Calculated properties

compound & symmetry & functional & superconducting critical temperature T_c from the isotropic Eliashberg equations [K] \\
\hline
AcAlSi & P-6m2, hexagonal & isotropic Eliashberg theory in PBEsol & 0.0 \\